DFT results

Calculations on Ni3 Sb1 (space group Pm-3m) with LDA yield a density of states within about 0.2 eV of the Fermi level of 0.909 states/eV per atom and a mean Fermi velocity of 2.686 10⁵ m/s. Calculations on Al3 Co2 Nb1 (space group P4/mmm) with MS-PBEl yield a density of states within about 0.2 eV of the Fermi level of 0.493 states/eV per atom. With r2SCAN, we obtain for a (11-20) surface slab of Rh2 Sr1 Zn1 (about 11 Å thick, orientation given in the ordered crystal's axes, with cobalt in place of the outermost rhodium) a density of states within about 0.2 eV of the Fermi level of 0.452 states/eV per atom, a spin polarisation near the Fermi level of -10.87 % and a largest spin moment on one atom of 1.915 μB. With r²SCAN+SOC, we obtain for a (100)-oriented surface of Au1 Mg1 Zn2 (space group I-4m2) (12.2 Å thick) a density of states within about 0.2 eV of the Fermi level of 0.265 states/eV per atom. Calculations on a (100)-oriented surface of Al5 Au1 Ir1 La1 (space group Imm2) (10.3 Å thick) with PBEsol yield a density of states within about 0.2 eV of the Fermi level of 0.472 states/eV per atom. With BEEF-vdW, we obtain for a (101)-oriented surface of Al3 Cu2 Ru1 (space group P4/mmm) (14.2 Å thick) a density of states within about 0.2 eV of the Fermi level of 0.316 states/eV per atom. Calculations on CoNiCu (space group P4/nmm) with HSE06 yield a density of states within about 0.2 eV of the Fermi level of 0.373 states/eV per atom, a spin polarisation near the Fermi level of -45.50 % and a largest spin moment on one atom of 2.066 μB. Calculations on a (100)-oriented surface of Ge1 La1 P1 Pd1 (space group P4/nmm) (12.5 Å thick) with HSE06 yield a density of states within about 0.2 eV of the Fermi level of 0.359 states/eV per atom. With AM05, we obtain for a (11-20)-oriented surface of Ag3 Al1 (space group P-6m2) (5.8 Å thick) (remark: doubtful) a density of states within about 0.2 eV of the Fermi level of 0.321 states/eV per atom. With r2SCAN, we obtain for a (100) surface slab of Ag8 Au3 (~9 Å slab cut parallel to {510} of the cubic parent structure, with Pd occupying the outermost Ag sites) a density of states within about 0.2 eV of the Fermi level of 0.291 states/eV per atom. Calculations on a (100)-oriented surface of F1 P1 Ru1 Sr1 (space group P4/nmm) (14.0 Å thick) with PBEsol yield a density of states within about 0.2 eV of the Fermi level of 0.291 states/eV per atom. Calculations on Bi2 Cu1 O4 (space group I4/mmm) with LDA yield a density of states within about 0.2 eV of the Fermi level of 0.353 states/eV per atom. Calculations on the (11-20) surface of Sc2TeSe (space group P-6m2) (3.9 Å film) with HISS yield a density of states within about 0.2 eV of the Fermi level of 0.584 states/eV per atom. Calculations on Rb2WBr6 (space group Fm-3m) with PBEsol yield a density of states within about 0.2 eV of the Fermi level of 1.092 states/eV per atom. Calculations on a (110)-oriented surface of Mn3 Nb2 Ti1 (space group P4/mmm) (4.2 Å thick) with PBEsol yield a density of states within about 0.2 eV of the Fermi level of 1.376 states/eV per atom and a largest spin moment on one atom of 1.714 μB. With HSE12s, we obtain for a (110)-oriented surface of Ag1 Mg1 Pt1 Zr1 (space group F-43m) (9.3 Å thick) a density of states within about 0.2 eV of the Fermi level of 0.528 states/eV per atom. With r²SCAN+rVV10, we obtain for a (010)-oriented surface of Hf1 Pt1 Si2 (space group Pmn2_1) (17.1 Å thick) (remark: doubtful) a density of states within about 0.2 eV of the Fermi level of 0.329 states/eV per atom. Calculations on a (100)-oriented surface of Ag7 In3 (space group C2/m) (21.9 Å thick) with HSE06 yield a density of states within about 0.2 eV of the Fermi level of 0.259 states/eV per atom. With HISS, we obtain for Ni2 Sn1 Zr1 (space group P6_3/mmc) a density of states within about 0.2 eV of the Fermi level of 0.494 states/eV per atom. With r2SCAN, we obtain for a (11-20) surface slab of Au2 Ga2 Sc1 Y1 (approximately 9 Å thick) a density of states within about 0.2 eV of the Fermi level of 0.501 states/eV per atom. With HSEsol, we obtain for a (10-11)-oriented surface of Ca3 Sn1 (space group P6_3/m) (12.4 Å thick) a density of states within about 0.2 eV of the Fermi level of 0.423 states/eV per atom. With HSE06, we obtain for Mg2In7 (space group P-31m) (remark: doubtful: the k-mesh, or the interpolation on it, may be too coarse) a density of states within about 0.2 eV of the Fermi level of 0.249 states/eV per atom. Calculations on a (11-20) surface slab of Al1 Au1 Ti1 (~9 Å thick, outermost Al replaced by Ga) with PBEsol yield a density of states within about 0.2 eV of the Fermi level of 0.970 states/eV per atom. With PBEsol, we obtain for a (001) surface slab of Mg2 Zn1 Zr2 (about 10 Å thick, orientation given in the ordered crystal's axes, with cadmium in place of the outermost magnesium) a density of states within about 0.2 eV of the Fermi level of 0.658 states/eV per atom. With HSEsol, we obtain for Ce1 Cu2 Li1 P2 (space group P-3m1) a density of states within about 0.2 eV of the Fermi level of 0.035 states/eV per atom, a spin polarisation near the Fermi level of 7.89 % and a largest spin moment on one atom of 0.974 μB. Calculations on a (001)-oriented surface of Al4 Cu7 Ga1 (space group P-1) (19.0 Å thick) with r2SCAN yield a density of states within about 0.2 eV of the Fermi level of 0.281 states/eV per atom. Calculations on a (110)-oriented surface of Al1 Mn2 Si1 (space group P4/mmm) (8.1 Å thick) with r2SCAN yield a density of states within about 0.2 eV of the Fermi level of 0.603 states/eV per atom, a spin polarisation near the Fermi level of -36.38 % and a largest spin moment on one atom of 2.998 μB. With HSE06, we obtain for a (110)-oriented surface of Fe3 Mn1 Ni3 Pt1 (space group P4mm) (5.5 Å thick) a density of states within about 0.2 eV of the Fermi level of 0.303 states/eV per atom, a spin polarisation near the Fermi level of -6.82 % and a largest spin moment on one atom of 4.313 μB. Calculations on the (0001) surface of Ru (space group R-3m) (17.1 Å film) with rev-vdW-DF2 yield a density of states within about 0.2 eV of the Fermi level of 1.042 states/eV per atom. With LDA, we obtain for a (100) surface slab of Ge1 Ni5 (~11 Å thick, outermost Ni replaced by Pd) a density of states within about 0.2 eV of the Fermi level of 1.336 states/eV per atom, a spin polarisation near the Fermi level of -7.46 % and a largest spin moment on one atom of 0.068 μB. Calculations on a (110)-oriented surface of Ag1 Ta8 (space group I4/mmm) (13.6 Å thick) with r2SCAN yield a density of states within about 0.2 eV of the Fermi level of 1.047 states/eV per atom. With rVV10, we obtain for a two-dimensional crystal of Nb1 S6 Sn2 (space group C2/m) (1L) a density of states within about 0.2 eV of the Fermi level of 0.235 states/eV per atom.